Cd4Te3S (space group P-43m); r2SCAN+rVV10; bulk modulus K 47 GPa